Calculated properties

SnIn₂TeO₈ (No. 65); r2SCAN meta-GGA; Pugh ratio (K/G): 2.25; vl: 6.52 km/s; transverse sound velocity: 3.44 km/s; average sound velocity: 3.85 km/s; Debye temperature θD: 495 K; κph,min: 1.4 W m⁻¹ K⁻¹
LiBaCu2P2 (P-3m1); r2SCAN meta-GGA; average partial charge on lithium by Bader partitioning: 0.86 e; average partial charge on barium by Bader partitioning: 1.25 e; average partial charge on copper by Bader partitioning: 0.09 e; average partial charge on phosphorus by Bader partitioning: -1.15 e
CsGdHgTe3 (Cmcm); r2SCAN+rVV10; spacing between the uppermost valence band and the next one of like spin: 0.08 eV
Pd₃SrTe (No. 107); r2SCAN meta-GGA; colour parameter L*: 74; colour parameter a*: -2; yellowness (b*): 4; chroma in the CIE L*a*b* colour space: 4
Pd₃TiSr₂Sb₄ (No. 115); r2SCAN meta-GGA; absolute local spin moment on Ti including SOC: 0.60 μB
Au3Sn2Si (C2/c); r2SCAN meta-GGA; ε′(633 nm): -9.7; Im(ε) at 633 nm: 25
inverse spinel Ga₂CuO₄ (No. 91); r2SCAN meta-GGA; Pugh ratio (K/G): 2.54; vl: 6.93 km/s; transverse sound velocity: 3.52 km/s; average sound velocity: 3.94 km/s; Debye temperature θD: 541 K; κph,min: 1.6 W m⁻¹ K⁻¹
La₃AsS₆ (No. 36); r2SCAN+rVV10; occupation n_3p per S atom: 4.7; band center ε_3p − E_VBM of occupied S states: -2.04 eV
K3AgMo2O8 (P-3m1); r2SCAN shifted to the HSE06 gap; energy at which direct absorption first reaches 1 per micrometre: 4.87 eV; calculated absorption edge offset above Eg: 0.06 eV; energy at which direct absorption first reaches 10 per micrometre: 4.92 eV; α_dir(589 nm): 0.00 per μm; ideal solar conversion efficiency of a 0.5 micron thick PV cell without phonon-assisted absorption: 0.0 %
ZnAg₆Sb (No. 123); r2SCAN meta-GGA; principal EFG component Vzz at the Zn site: -1.48 ×10²¹ V/m²; asymmetry parameter of the electric field gradient at Zn: 0.00; unsigned quadrupole coupling constant (QCC) of Zn: 4.37 MHz; max. NQR freq. (Zn): 1.31 MHz; principal EFG component Vzz at the Sb site: -8.95 ×10²¹ V/m²; asymmetry parameter of the electric field gradient at Sb: 0.00
C₃H₄N₄Na₂O₇ (No. 15); r2SCAN+rVV10; occupation n_2p per C atom: 2.1; band center ε_2p − E_VBM of occupied C states: -4.92 eV; occupation n_2p per O atom: 4.7; band center ε_2p − E_VBM of occupied O states: -3.82 eV; occupation n_2p per N atom: 2.6; band center ε_2p − E_VBM of occupied N states: -5.80 eV
PtNiCaGe₂ (No. 119); r2SCAN meta-GGA; bulk elastic modulus: 101 GPa
Ru₃Ta₂Sc (No. 123); r2SCAN meta-GGA; electronic DOS at the Fermi energy: 0.43 per eV per atom
Pr5Ga3 (P4/ncc); r2SCAN meta-GGA; Pr-5d N(EF) per eV per Pr atom: 0.88; Ga-4s N(EF) per eV per Ga atom: 0.021; Ga-4p N(EF) per eV per Ga atom: 0.39
AgLaSrSe₃ (No. 62); HSE06 hybrid DFT; calculated VBM–CBM gap: 2.2 eV
In₂AgTi (No. 123); r2SCAN meta-GGA; average interband ε₂ between 800 and 2500 nm: 28